| Compound | Space group | Case | Functional | Remark | Result |
|---|---|---|---|---|---|
| Sc4Ir2PdZn | R-3m | neutral Pd-on-Zn antisite, 32-atom cell | r²SCAN | - | average displacement of first-nearest-neighbor atoms away from the defect site -0.010 angstrom; max. displacement of host atoms 0.017 angstrom |
| BaSr3Ir4 | Pm | - | r²SCAN | - | average distance d_avg from Ba to the 13 nearest atoms 3.635 angstrom; average distance d_avg from Sr to the 13 nearest atoms 3.604 angstrom |
| A15 Mo3Al | - | Co substituting for Mo, dopant: Co, 4.17% | r²SCAN | - | N(E) within ~0.4 eV of EF 0.518 states/eV per atom |
| BaLaMn2S5 | P4/mmm | neutral S vacancy (site 1 of 2), 36-atom cell, from the pure elements | r2SCAN+rVV10 | not the ground state; doubtful | ΔEf 2.47 eV |
| rhombohedral NaAgF2 | R-3m, #166 | Hg substituting for Na, substitution level 1/7 | HSE | doubtful: it includes the strain energy of another functional's geometry | substitutional energy 4.82 eV |
| hexagonal Co3Ni2Ag(11-20) surface | P-6m2, #187 | 6.4 Å thick film | PET-OMat-S (machine-learned potential) | - | surface energy γ 1.82 J/m² |
| tetragonal RhPt3 | I4/mmm, #139 | - | WC | doubtful: it includes the strain energy of another functional's geometry | ΔHf -0.01 eV per atom |
| orthorhombic ordered In0.375Ga0.625P | Amm2, #38 | neutral Ga vacancy defect (site 2 of 3), supercell size: 32 atoms | HSE | - | computed largest energy gap near the Fermi level 1.609 eV; computed electronic gap between occupied and empty levels 0.000 eV |
| Ni3Fe | P63/mmc | Ru substituting for Fe, 1 in 6 | HSE12 | - | N(E) within ~0.4 eV of EF 0.123 states/eV per atom; DOS spin polarization near EF 42.09 %; total spin magnetic moment of the cell 34.01 μB; largest single-site spin moment (m_max) 3.545 μB |
| stannite Cu2ZnGeS4 | I-42m | W substituting for Zn, 1 in 4 | r²SCAN | doubtful: the moment doesn't fit the electron count, so bands are partly filled on this k-mesh | total spin magnetic moment of the cell 1.091 μB; largest single-site spin moment (m_max) 0.584 μB |
| orthorhombic SrCaMgPSb | Cmc21, #36 | - | GGA-PBEsol | - | ΔHf -1.01 eV per atom |
| tetragonal ordered Y3In0.75Al0.25 | P4/mmm, #123 | neutral In vacancy defect (site 1 of 2), supercell size: 32 atoms | GGA-PBEsol | - | N(E) within ~0.4 eV of EF 1.319 states/eV per atom |
| tetragonal HfGeO4 | P4/nbm, #125 | neutral Ge vacancy defect, 48-atom simulation cell, with respect to the elemental phases | WC | doubtful: it includes the strain energy of another functional's geometry | ΔEf 11.47 eV |
| monoclinic In2ZrSe3 | P21/m, #11 | nanosheet, 1 ML | r2SCAN+rVV10+SOC | - | electron affinity (EA) 4.08 eV |
| BaAlSnH | - | (11-20) film, about 11 Å thick (on the ordered crystal's own axes), with F for the outermost H | HSE | - | computed smallest valence-to-conduction band gap at the same k-point 0.935 eV |
| cubic CaAg5 | F-43m, #216 | - | vdW-DF2 | - | N(E) within ~0.4 eV of EF 0.389 states/eV per atom |